Calculated properties

ScNi4Cu2 [I4/mmm] / r2SCAN / imaginary part of the interband dielectric function at 3 eV 14 / imaginary part of the interband dielectric function at 5 eV 7.4
monoclinic AsLa2Pt6 [C2/m] / r2SCAN / imaginary part of the interband dielectric function at 3 eV 13 / imaginary part of the interband dielectric function at 5 eV 9.9
orthorhombic RuTaZn [Cmcm] / r2SCAN / imaginary part of the interband dielectric function at 3 eV 21 / imaginary part of the interband dielectric function at 5 eV 13
SrCu2OSe [Cmcm] / r2SCAN / imaginary part of the interband dielectric function at 3 eV 5.2 / imaginary part of the interband dielectric function at 5 eV 5.7
rhombohedral Bi3GeTe4Y8 [R-3m] / r2SCAN+rVV10 / imaginary part of the interband dielectric function at 0.5 eV 1.9 / imaginary part of the interband dielectric function at 0.75 eV 1.6 / imaginary part of the interband dielectric function at 1 eV 1.3 / imaginary part of the interband dielectric function at 1.25 eV 2.0 / imaginary part of the interband dielectric function at 1.5 eV 4.8 / imaginary part of the interband dielectric function at 2 eV 8.4
ZrCu2P2 [Cmcm] / r2SCAN / imaginary part of the interband dielectric function at 3 eV 17 / imaginary part of the interband dielectric function at 5 eV 9.4
cubic MgNiPdZn [F-43m] / r2SCAN / imaginary part of the interband dielectric function at 0.5 eV 31 / imaginary part of the interband dielectric function at 0.75 eV 21 / imaginary part of the interband dielectric function at 1 eV 17 / imaginary part of the interband dielectric function at 1.25 eV 16 / imaginary part of the interband dielectric function at 1.5 eV 15 / imaginary part of the interband dielectric function at 2 eV 14
tetragonal La2SnZn2 [P4/mbm] / r2SCAN / imaginary part of the interband dielectric function at 3 eV 11 / imaginary part of the interband dielectric function at 5 eV 6.4